| Crystal | Symmetry | System | Functional | Remark | Heat of formation [eV/atom] | measured |
|---|---|---|---|---|---|---|
| TaPtS3Se | Pm | sheet, 1 layer | PBE+D3(BJ) | - | -0.57 | - |
| In2O3 | Pbcn | - | PBE | - | -1.54 | In2O3 (Ia-3): formation enthalpy -221.5 kcal/mol, or -1.921 eV/atom (298 K) |
| Ir₄Pd₄Ge₃Si₅ | Pm, No. 6 | - | PET-OMat-S (machine-learned potential) | - | -0.55 | - |
| TiNbCu2 | P2/m | - | r2SCAN | doubtful: it includes the strain energy of another functional's geometry | 0.03 | - |
| ScCuSi | P6̄2m, No. 189 | - | r2SCAN | doubtful: it includes the strain energy of another functional's geometry | -0.71 | - |
| In₂Sb₂Te₅Se | - | isolated sheet | PBEsol | - | -0.16 | - |
| Co2NiCu | Pmm2 | - | PBE | doubtful: it includes the strain energy of another functional's geometry | 0.11 | - |
| InGaO₃ | R3c, No. 161 | - | revPBE | doubtful: it includes the strain energy of another functional's geometry | -1.49 | - |
| Cu₂Al₃ | I4/mmm, No. 139 | - | LDA | doubtful: it includes the strain energy of another functional's geometry | -0.14 | - |
| BaMoAs₂O₈ | C2/m, No. 12 | - | MS2 | doubtful: it includes the strain energy of another functional's geometry | -1.88 | - |
| NaLiSi₄N₆ | Cm, No. 8 | - | PET-OMat-S (machine-learned potential) | - | -1.13 | - |
| GeSiO₄ | Pmn2₁, No. 31 | - | SevenNet-l3i5+D3(BJ) (machine-learned potential) | - | -2.20 | - |
| Cs₂PbGeI₆ | P4/m, No. 83 | - | PBEsol | doubtful: it includes the strain energy of another functional's geometry | -1.08 | - |
| Co₂HfSi₂ | I4/mmm, No. 139 | - | PBE | doubtful: it includes the strain energy of another functional's geometry | -0.73 | - |
| Ta₃NbP₄ | C2, No. 5 | - | r2SCAN | - | -1.04 | - |
| TiFeCl₆ | R3, No. 146 | - | rev-vdW-DF2 | - | -1.39 | - |
| MnVO₄ | Cmcm, No. 63 | - | LDA | - | -2.27 | - |
| Mg₄SiGe | R3̄m, No. 166 | - | PET-OMat-S (machine-learned potential) | - | -0.21 | - |
| Sn₂PtSSe₅ | Cm, No. 8 | - | r2SCAN+rVV10 | - | -0.49 | - |
| Hf₃Zr₂ | C2/m, No. 12 | - | PBE | - | 0.00 | - |
| ScInAl₂O₆ | R3, No. 146 | - | PW91 | - | -2.76 | - |
| InGaBAl₃P₆ | Cm, No. 8 | - | rSCAN | doubtful: it includes the strain energy of another functional's geometry | -0.47 | - |
| HfMoN₂ | P6̄m2, No. 187 | - | PET-OMAD-S (machine-learned potential) | - | -1.08 | - |
| In₂BrI | Amm2, No. 38 | - | rVV10 | doubtful: it includes the strain energy of another functional's geometry | -0.85 | - |